Simulation summary

* C(100)-(2×1) diamond surface bearing two H per surface dimer, one on each atom, etch step (*C)2(*CH)CH + NF2(g) → (*C)2(*CH)C• + NHF2(g) (NF2• taking H), 1.01 nm² cell: r2SCAN+rVV10 (remark: its k-points omit Γ, so the gap may be too wide) vacuum-referenced highest occupied eigenvalue of the slab prior to the step -4.66 eV, vacuum-referenced lowest unoccupied eigenvalue of the slab prior to the step -0.30 eV, E_HOMO of the reacted slab (E_vac = 0, any gas product removed) -4.33 eV
* 4H-SiC in P63mc, P on Si's site next to interstitial F, 4H polytype, charge +1, spin 1/2, on the quasi-cubic site of Si, about C1 symmetry, nucleus: Si with 4 C at 1.87 to 1.89 Å, 4.39 Å from the atom with the most spin: hybrid DFT (HSE06) (remark: this charge is never the stable one; the isotropic part lacks core polarization) weakest principal silicon-29 hyperfine coupling -12.9 MHz, intermediate-magnitude principal value of the ²⁹Si hyperfine tensor -13.3 MHz, silicon-29 hyperfine interaction along the principal axis of strongest coupling -21.4 MHz
* ZrO2 + 6.25 at.% Y + 6.25 at.% V (cation basis), orthorhombic Pbca, antipolar, stress-free, one quasi-random Zr28Y2V2O64 cell: r2SCAN+rVV10 (remark: not checked against measurements) energy relative to the polar o-phase (Pca2_1) 6.5 meV per formula unit
* CHOH on (211)-oriented iridium with a preadsorbed MeCp density of 1.6 × 10¹⁴ cm⁻², 1.82 nm² cell: optB88-vdW//rev-vdW-DF2 (remark: the same calculation in rev-vdW-DF2 missed its lab check on clean surfaces) formation energy E_f with respect to gaseous CH4, H2O and H2 0.44 eV
* amorphous indium gallium zinc oxide with an atomic ratio of In:Ga:Zn = 3:1:1, In atom (bonded to 6 O at 2.09 to 2.50 Å), defect-free, quenched sample 8: HSE06 on r2SCAN geometries (remark: such values missed their lab check, which had only other elements; a learned potential made the glass) indium-115 quadrupolar coupling C_Q -252 MHz
* diamond cubic elemental silicon in No. 227, Au at a substitutional site neighboring N at a substitutional site, net spin 1 μB at charge +1 and 2 μB at charge 0: hybrid DFT (HSE06) (remark: the spin is unsure; such barriers missed their lab check, and real ones can be far lower) Marcus barrier for electron capture in charge state +1 1.50 eV, activation barrier for capture of a hole at charge 0, Marcus model 0.02 eV
* clean wz-ZnO(10-10) surface, ordered monolayer of the carboxylic acid C13H23F3O2 (R-COOH → RCOO* + H*, R = 12,12,12-trifluorododecyl, H* on a surface anion), 2.98 molecules per nm², 1 per cell: rev-vdW-DF2 no. of gauche bonds in tails 0 per cell, mean number of surface anchoring bonds 2 per molecule, mean bond length between adsorbate O and surface Zn 2.01 Å
* (101)-oriented α-cristobalite SiO2 with a single-silanol surface concentration of 4.9 × 10¹⁴ cm⁻², N atom (in C8H23N4Ta; bonded to 2 C and Ta; accepting an H bond from O; one of 3 alike) of the adsorbed product of the step O-Ta(NMe2)4* + H → O-Ta(NMe2)3(NMeCH2)* + H2 (earlier: Ta(NMe2)5 binds at O-H and loses NMe2 as HNMe2), coverage 0.61 per nm²: HSE06 ΔSCF on r2SCAN+rVV10 geometries (remark: not checked against measurements; the product may have lower forms) N 1s core-level shift vs. N bonded to 2 C and Ta in gas-phase Ta(NMe2)5, averaged over 5 such atoms 0.62 eV
* diamond-cubic germanium in No. 227, Pt at a substitutional site, at the measured lattice, charge +1, spin 1/2, about C3v symmetry, nucleus: Ge with 4 Ge at 2.45 Å, 6.14 Å from the atom with the most spin, mean of 3 alike: DD-PBE0 on HSE06 geometries (remark: sensitive to the k-mesh) site spin magnetisation (Voronoi-cell integration) 0.025 electrons
* the gas-phase abstraction Rh(Me-amd)(CO)2 + O → Rh(CH3NC(CH2)NCH3)(CO)2 + OH, Me-amd: N,N'-dimethylacetamidinate: transition-state theory with Eckart tunneling on ωB97M-V//ωB97X-D3(BJ) (remark: not checked against measurements; overstated, as the saddle lies below the reactants) log10 of the fraction of collisions leading to reaction at 100 °C (high-pressure limit) -1.3, log10 of the fraction of collisions leading to reaction at 200 °C (high-pressure limit) -2.0, log10 of the fraction of collisions leading to reaction at 300 °C (high-pressure limit) -2.3, log10 of the fraction of collisions leading to reaction at 400 °C (high-pressure limit) -2.6
* elemental antimony in No. 166, (01-12) surface plane, A7 structure, 15.8 Å slab, relaxed in the 1×1 cell, cut between atomic planes 2.92 Å apart: DFT (r2SCAN) (remark: may depend on the slab's thickness) WF 4.26 eV; vs observed: Sb (rhombohedral, R-3m): work function 4.6 eV
* amorphous Al2O3 between Mo(110) electrodes, Al atom (bonded to 4 O at 1.75 to 1.82 Å; 3.1 Å into the amorphous Al2O3 from the electrode's outer plane) in a stack: LAK ΔSCF on r2SCAN geometries (remark: atoms' shifts narrowly missed their lab check; one small model of the interface; the stack has a lower, rebuilt form; the shift's zero is unsure by a few tenths of an eV; the frozen core made Al's shifts 12% off in test molecules) Al 2p binding energy shift relative to the average in amorphous Al2O3 at 3 to 5.5 Å from the metal 0.04 eV
* amorphous indium gallium zinc oxide with an atomic ratio of In:Ga:Zn = 1:1:4, nearest metal to an H on metal at an O vacancy holding two H (charge 0): DFT (r2SCAN) (remark: such values missed their lab check; a learned potential made the glass; some sites include a lasting rearrangement of the glass) magnitude of the strongest ⁷¹Ga NMR quadrupolar coupling C_Q among 4 such Ga sites 18.6 MHz, std. dev. (1σ) of abs(C_Q) for ⁷¹Ga over 4 sites where the atom is Ga 5.7 MHz
* reconstructed SrO-terminated tetragonal SrTiO3(001) after hydroxylation, with bridging OH on two Sr and lattice OH, in which 6.6 OH per nm² have been replaced by Cl, 1.21 nm² cell: RPBE//r2SCAN+rVV10 (remark: a rebuilt layer, which a real surface needn't reach) vacuum potential energy step change from the unmodified surface, relative to the deep-slab potential 2.47 eV
* the reaction Al(C2H5)3Cl* → Al(C2H5)3* + Cl* on Al/Cu-terminated η2-CuAl(001) (axes b < c < a): harmonic transition-state theory on optB88-vdW//rev-vdW-DF2 (remark: the same calculation in rev-vdW-DF2 missed its lab check on barriers; only an estimate, as no saddle converged) log10 of the forward rate constant in s⁻¹ at 200 °C 5.1, log10 of the forward rate constant in s⁻¹ at 300 °C 6.5, log10 of the forward rate constant in s⁻¹ at 400 °C 7.5, log10(k_rev/s⁻¹) at 300 °C, per site at unit coverages 5.2
* rutile-phase GeO2 (space group P42/mnm) with 6.25% of the Ge atoms replaced by Ce (2.2×10²¹ cm⁻³), neutral dopant array, unrelaxed cell (undoped r2SCAN lattice), site symmetry mmm, SOC off: TASK on r2SCAN geometries (remark: not checked against measurements; another form is close in energy, and other methods may prefer it) mean energy of the Ce f level in the conduction band (above the valence band edge) 3.84 eV, bottom of the Ce f level in the conduction band (above the valence band edge) 3.66 eV, top of the Ce f level in the conduction band (above the valence band edge) 4.03 eV, filling of the Ce f level in the conduction band 0.0 %, share on Ce of the Ce f level in the conduction band 90 %
* amorphous In-Ga-Zn oxide (In:Ga:Zn = 1:3:6), Zn atom (neighbours O at 1.90, 1.93 and 2.08 Å; H at 1.68 Å; nearest metal Ga at 3.05 Å; 1.68 Å from the defect) at an O vacancy with one H 4.0 Å away (charge -1; as H on metal; the missing O was bonded to 2 Ga and 2 Zn; the metals nearest to the vacant site are Ga at 1.3 Å, Zn at 1.8 Å, Zn at 2.0 Å, Zn at 3.1 Å and Ga at 3.6 Å): LAK ΔSCF on r2SCAN geometries (remark: not checked against measurements; a learned potential made the glass; metals trap two of the electrons, and in HSE06 such forms are almost never as stable as charge +1; includes a lasting rearrangement of the glass; without the cell's charged background, about 0.2 eV higher per unit of positive charge) ΔBE(Zn 2p) relative to the Zn mean in the defect-free film -0.38 eV
* Al-terminated Ni2Al3(10-11) with an adlayer of CH3, 1.21 nm² cell: rev-vdW-DF2 work function at an adsorbate density of 10.8 nm⁻² 4.51 eV, average Bader charge per adsorbate at a coverage of 10.8 nm⁻² -0.71 e
* indium zinc oxide (amorphous, 1 In per 3 Zn), O atom (bonded to 1 In and 3 Zn; 2.88 Å from the defect) at interstitial H (charge -1; as a hydroxyl; nearest metals Zn at 2.4 Å, Zn at 2.7 Å, Zn at 2.7 Å, In at 2.8 Å and In at 2.9 Å): LAK on r2SCAN geometries (remark: such values missed their lab check; a learned potential made the glass; it may ionize in a larger cell; metals trap two of the electrons, and in HSE06 such forms are almost never as stable as charge +1; includes a lasting rearrangement of the glass) NQCC C_Q for ¹⁷O -2.07 MHz
* bixbyite In2O3 in Ia-3, Re on In's site, on the In site with 6 O neighbours at a mean 2.18 Å, net spin 2 μB at charge +2 and 3 μB at charge +1, in a metastable form at charge +2: hybrid DFT (HSE06) (remark: the host also self-traps holes; from an extrapolated curve; such barriers missed their lab check, and real ones can be far lower) classical hole capture barrier at charge +1 from the configuration coordinate diagram 0.26 eV
* w-aluminium nitride, Ta substituting for Al, charge +1, 1 unpaired electron, no free-carrier scattering, 1e20 defects/cm³, averaged over directions: HSE06 (partly with r2SCAN force constants) + T-matrix and Boltzmann transport (remark: the same calculation in r2SCAN missed its lab check on dopants that give free carriers; the defect's scattering is probably a little low; leaves out scattering by the defect's spin or reorientation; from a small supercell, whose images affect the defect strongly; the force constants are rough) phonon thermal conductivity degradation (T = 300 K) 70 %, defect contribution to the thermal resistivity at 300 K 6.9 m K/kW
* indium gallium zinc oxide, struck O lattice atom, layered, Ga/Zn-ordered structure, axes b < a < c, bonded to 1 Ga and 3 In, 182-atom cell at 0 K, kicked along [-0.05 1 0.05], 39° from pointing at a bonded neighbour, on a line that passes 0.5 Å from the O atom 3.3 Å ahead: r2SCAN molecular dynamics peak displacement of the struck atom (11.9 eV recoil) 2.36 Å, peak displacement of the struck atom (14.3 eV recoil) 2.87 Å, peak displacement of the struck atom (17.2 eV recoil) 4.53 Å
* rutile tin(IV) oxide, Ni substituting for Sn, net spin 3 μB at charge -1 and 2 μB at charge -2: DFT (r2SCAN) (remark: the spin is unsure; such barriers missed their lab check, and real ones can be far lower) classical thermal barrier for electron capture from the 1D configuration-coordinate model, starting charge state -1 0.05 eV, Marcus barrier for electron capture in charge state -1 0.05 eV, activation barrier for capture of a hole at charge -2, Marcus model 0.35 eV
* gaseous BH(PH3), name: hydrido(phosphine)boron: G0W0@ωB97X-D3(BJ)//ωB97X-D3(BJ) (remark: not checked against measurements) E_B of occupied level 1 (numbered from the HOMO, degenerate levels grouped) 7.4 eV, E_B of occupied level 2 (numbered from the HOMO, degenerate levels grouped) 8.0 eV, E_B of occupied level 3 (numbered from the HOMO, degenerate levels grouped) 12.6 eV, E_B of occupied level 4 (numbered from the HOMO, degenerate levels grouped) 13.1 eV, E_B of occupied level 5 (numbered from the HOMO, degenerate levels grouped) 14.5 eV, E_B of occupied level 6 (numbered from the HOMO, degenerate levels grouped) 15.0 eV